DFT results

formula; case; method; remark; result
GaAlAs2 (P-4m2) with C on 12.5% of the Ga sites (1.4×10²¹ cm⁻³); ordered alloy, periodic array of neutral dopants, at the undoped r2SCAN lattice, no spin-orbit coupling; TASK on r²SCAN geometries; "not checked against measurements; its carriers are neither clearly free nor bound"; "height of the zone-center valley above the bottom of the conduction band in the pure host 0.159 eV; separation above the conduction band edge of the valley at 0.94 of the way from Γ to M, undoped host 0.352 eV"
Ge (Fd-3m) with Mg on 3.12% of the Ge sites (1.4×10²¹ cm⁻³); periodic array of neutral dopants, at the undoped r2SCAN lattice, no spin-orbit coupling, conduction band edge taken at L; LAK on r²SCAN geometries; not checked against measurements; "height of the zone-center valley above the bottom of the conduction band in the pure host 0.032 eV; Δ(E_Γ − E_c) of the Γ conduction valley on doping 0.014 eV; Δ-valley energy at 0.81 Γ–X relative to the CBM (undoped) 0.301 eV; doping-induced change in the Δ-valley energy (k = 0.81 ΓX) relative to the conduction band edge 0.005 eV"